Within r2SCAN on HSE06 geometries, F on C's site next to N on C's site in 4H-SiC (P63mc) (4H polytype, charge -1, spin 1/2, on the hexagonal site of C and the quasi-cubic site of C, about C1 symmetry, nucleus: Si with 3 C at 1.88 to 1.96 Å and 1 F at 2.01 Å, with the most spin) is found to have a spin-up minus spin-down electron count in the atom's Voronoi cell of 0.248 electrons. A substitutional Fe impurity at the Si site (FeSi) in sinoite (Si2N2O) (charge 0, spin 2, about C1 symmetry, nucleus: Si with 1 O at 1.61 Å and 3 N at 1.72 to 1.73 Å, 3.01 Å from the atom with the most spin) was studied in DD-PBE0 on HSE06 geometries, where its spin-up minus spin-down electron count in the atom's Voronoi cell equals 0.011 electrons. Ru on Hf's site in monoclinic HfO2 (P21/c) (charge 0, spin 1, about C1 symmetry, nucleus: Hf with 7 O at 2.04 to 2.22 Å, 3.16 Å from the atom with the most spin) was studied in HSE06, where its spin-up minus spin-down electron count in the atom's Voronoi cell equals 0.001 electrons. A substitutional P impurity at the N site (PN) in wurtzite AlN (charge +3, spin 1/2, about C1 symmetry, nucleus: Al with 4 N at 1.87 to 1.91 Å, 4.98 Å from the atom with the most spin) was studied in DD-PBE0 on HSE06 geometries (remark: a lower, rearranged state exists), where its spin-up minus spin-down electron count in the atom's Voronoi cell equals 0.007 electrons.